First-principles data

gaseous Nb(NH2)3, name: triamidoniobium
functional: binary-encounter-Bethe (BEB) theory on Hartree-Fock orbitals with an ωB97M-V threshold
remark: not checked against measurements; Hartree-Fock's electronic state may differ from DFT's
peak electron-impact total ionization cross section (TICS): 13.3 Å²
E(σ_max) for electron-impact ionization: 74 eV